Calculated properties

Al6O3(PO4)4 (C2) | PBE0 | formation energy: -2.82 eV per atom
LiIn2 (Immm) | r2SCAN, for the best-conducting or the mean polarisation | energy of the lowest plasmon for the best-conducting or the mean polarisation: 11.20 eV
In3SeS3 (R-3m) | r2SCAN+rVV10 | volume: 24.0 Å³ per atom
RbZnIn2P3 (Ama2), temperature: 300 | Boltzmann equation in the hybrid HSE06 | mean lattice thermal conductivity at 300 K by the Boltzmann equation in HSE06: 1.26 W/(m K) | lattice thermal conductivity in its worst direction at 300 K by the Boltzmann equation in HSE06: 1.09 W/(m K) | ratio of the best direction's lattice thermal conductivity to the worst's at 300 K by the Boltzmann equation in HSE06: 1.40 | mean width of the phonons, as a share of their frequency, in HSE06 at 300 K: 3.6 % | share of the lattice thermal conductivity that is tunnelling between modes at 300 K by the Boltzmann equation in HSE06: 15.41 %
HfIrSn (P-62m) | r2SCAN meta-GGA | formation energy: -0.75 eV per atom
LuAgMgTe3 (R3m), temperature: 300 | Boltzmann equation in PBEsol | mean lattice thermal conductivity at 300 K by the Boltzmann equation in PBEsol: 1.07 W/(m K) | lattice thermal conductivity in its worst direction at 300 K by the Boltzmann equation in PBEsol: 0.85 W/(m K) | ratio of the best direction's lattice thermal conductivity to the worst's at 300 K by the Boltzmann equation in PBEsol: 1.37 | mean width of the phonons, as a share of their frequency, at 300 K by the Boltzmann equation in PBEsol: 6.83 % | share of the lattice thermal conductivity that is tunnelling between modes at 300 K by the Boltzmann equation in PBEsol: 9.89 %
(310) zircon-type lutetium orthovanadate surface (I41/amd) | r2SCAN meta-GGA | surface energy: 0.85 J/m²
(100) YNiC2 surface (Amm2), non-spin-polarized | r2SCAN meta-GGA | surface energy: 1.89 J/m²
lithium calcium phosphate (LiCaPO4) (P63) | r2SCAN meta-GGA | static dielectric constant: 9.1
(101) La2Pd3Si5 surface (Ibam) | r2SCAN meta-GGA | surface energy: 1.17 J/m²
TlAlTe2 (I4/mcm) | r2SCAN meta-GGA | density: 6.31 g/cm³ | energy above competing phases: -79 meV/atom | cohesive energy: 3.12 eV/atom
(210) RbAgCdTe2 surface (Pnma) | r2SCAN+rVV10 | surface energy: 0.42 J/m²